DFT results

With DFT (PBE), we obtain for the (010) surface of MgCu2O3 [Pmmn] (4.8 Å film) (remark: doubtful) a spin polarization ratio near the Fermi energy of -33.30 %.
With revPBE, we obtain for Cu2CoTi(110) surface [Pmmm] (8.7 Å film) a spin polarization ratio near the Fermi energy of -17.12 %.
With r2SCAN meta-GGA, we obtain for ZnPd4Mn(010) surface [P2_1/m] (8.3 Å film) (remark: not the ground state; doubtful) a spin polarization ratio near the Fermi energy of -1.45 %.
Calculations on bcc iron(110) surface (5.9 Å film) with DFT (PBEsol) yield a spin polarization ratio near the Fermi energy of -14.84 % and a maximum site-projected spin moment of 2.512 μ_B.
Calculations on TiNbO4 [I-4m2] with AM05 (remark: doubtful: the smearing may have much effect on the result) yield a spin polarization ratio near the Fermi energy of 13.84 % and a maximum site-projected spin moment of 0.138 μ_B.
Calculations on Mn at the Fe position (next to 2 Co, 4 Fe and 6 Ni) in Ni2CoFe2 [Cm] (25% Mn) with DFT (PBE) yield a spin polarization ratio near the Fermi energy of -40.05 %, a total spin moment m_s of the cell of 16.74 μ_B and a maximum site-projected spin moment of 2.945 μ_B.
Calculations on the (001) surface of Ni [Fm-3m] (5.3 Å film) with WC yield a spin polarization ratio near the Fermi energy of -79.47 % and a maximum site-projected spin moment of 0.778 μ_B.
Calculations on a (111) film of Ni3Fe (about 8 Å thick, with Pd for the outermost Ni) with DFT (PBE) (remark: doubtful) yield a spin polarization ratio near the Fermi energy of -47.36 %.
With DFT (PBE), we obtain for L12 GaFe3 (remark: doubtful) a spin polarization ratio near the Fermi energy of -54.05 %.
With DFT (PBE), we obtain for Ni2Pd(10-10) surface [P-3m1] (9.1 Å film) a spin polarization ratio near the Fermi energy of -76.68 %.
Calculations on Co2FeMn(010) surface [Immm] (4.1 Å film) with DFT (PBE) yield a spin polarization ratio near the Fermi energy of -49.07 % and a maximum site-projected spin moment of 3.426 μ_B.
With DFT-LDA, we obtain for MnPdGe [P-62m] a spin polarization ratio near the Fermi energy of -40.23 % and a maximum site-projected spin moment of 3.108 μ_B.
With DFT (PBEsol), we obtain for the (110) surface of Fe2CoPd [P4/mmm] (5.7 Å film) (remark: doubtful) a spin polarization ratio near the Fermi energy of -60.33 %.
Calculations on a neutral vacant Al site in AlV6Sb [Pm-3] (32-atom cell) with DFT (PBE) (remark: doubtful) yield a spin polarization ratio near the Fermi energy of -6.02 %.
With DFT (PBE), we obtain for NdMn6Si5Ge [P6mm] a spin polarization ratio near the Fermi energy of 48.85 %, a maximum site-projected spin moment of 2.740 μ_B and a mixing energy relative to NdMn6Ge6 and NdMn6Si6 in the P6/mmm structure of -0.954 meV/atom.
Calculations on a (111)-oriented film of Au3Pd (about 9 Å thick, with Fe for the outermost Au) with DFT (PBEsol) yield a spin polarization ratio near the Fermi energy of -48.40 % and a maximum site-projected spin moment of 2.966 μ_B.
With DFT-LDA, we obtain for AuNiMn2(110) surface [P4/mmm] (4.2 Å film) (remark: doubtful) a spin polarization ratio near the Fermi energy of -15.91 %.
Calculations on AlCuCo(11-20) surface [P3m1] (6.7 Å film) with DFT (PBE) yield a spin polarization ratio near the Fermi energy of -37.24 % and a maximum site-projected spin moment of 1.574 μ_B.
With vdW-DF-cx, we obtain for Ti at the Zr position in VZrHfN3 [P3m1] (1 in 4) a spin polarization ratio near the Fermi energy of 2.12 %, a total spin moment m_s of the cell of 0.465 μ_B and a maximum site-projected spin moment of 0.762 μ_B.
With DFT (PBE), we obtain for Ga at the Al position in Al2CoIr [P4/mmm] (25% Ga) a spin polarization ratio near the Fermi energy of 13.66 %, a total spin moment m_s of the cell of 0.470 μ_B and a maximum site-projected spin moment of 0.301 μ_B.
Calculations on an ultrathin sheet of cerium tritelluride [Cmcm] (1 layer) with DFT-LDA yield a spin polarization ratio near the Fermi energy of 85.46 % and a maximum site-projected spin moment of 0.610 μ_B.
Calculations on FeCo(11-20) surface [P-6m2] (7.5 Å film) with r2SCAN meta-GGA (remark: doubtful) yield a spin polarization ratio near the Fermi energy of -43.22 %.
With DFT-LDA, we obtain for the (010) surface of Mn3S2Se [Immm] (4.9 Å film) a spin polarization ratio near the Fermi energy of -0.90 % and a maximum site-projected spin moment of 3.448 μ_B.
With DFT (PBEsol), we obtain for ZnMn(110) surface [Pm-3m] (8.3 Å film) (remark: doubtful) a spin polarization ratio near the Fermi energy of -59.73 %.
Calculations on CsCl-type iron rhodium(110) surface (12.6 Å film) with DFT (PBEsol) yield a spin polarization ratio near the Fermi energy of -65.95 % and a maximum site-projected spin moment of 3.226 μ_B.
Calculations on ordered Ta0.5Nb0.5Co2 [F-43m] with SCAN (remark: doubtful: the average over energy may be far from the value at the Fermi level itself, and can even change the other way) yield a spin polarization ratio near the Fermi energy of 14.84 %.
With vdW-DF2, we obtain for PtSn2VS8 [P2] a spin polarization ratio near the Fermi energy of 65.00 % and a maximum site-projected spin moment of 1.242 μ_B.
With r2SCAN+D3(BJ), we obtain for TiZrHf2Cl12 [P-31m] (remark: doubtful: the k-mesh, or the interpolation on it, may be too coarse) a spin polarization ratio near the Fermi energy of 64.81 % and a maximum site-projected spin moment of 0.596 μ_B.
Calculations on brucite-type H2CoO2 with rev-vdW-DF2 yield a spin polarization ratio near the Fermi energy of -99.84 % and a maximum site-projected spin moment of 2.612 μ_B.
With DFT (PBEsol), we obtain for Co substituting for Pt in PtHg2 [P4/mmm] (1 in 8) a spin polarization ratio near the Fermi energy of -13.33 %, a total spin moment m_s of the cell of 0.551 μ_B and a maximum site-projected spin moment of 0.638 μ_B.
Calculations on a (111)-oriented film of indium (about 8 Å thick, with Ti for the outermost In) with r2SCAN meta-GGA yield a spin polarization ratio near the Fermi energy of 49.62 % and a maximum site-projected spin moment of 1.710 μ_B.
Calculations on sodium ferrite(11-20) surface [R-3m] (8.6 Å film) with DFT-LDA (remark: doubtful) yield a spin polarization ratio near the Fermi energy of -70.07 %.